Simulation summary

At the one-shot HSE06 on r²SCAN+rVV10 orbitals and geometries level, a free-standing (101) film of 4 cation layers cut from anatase (I41/amd) TiO2 (2×1 cell, with 2 × (O added as a peroxide) on each face per 39 Å² cell) (remark: not checked against measurements; these methods wrongly put other TiO2 phases below rutile) shows an E_rel (refs. bulk P42/mnm rutile and free O₂, 0 K) of 326.5 meV per cation and a bulk energy of the corresponding polymorph with respect to rutile (P42/mnm) of -90.5 meV per cation.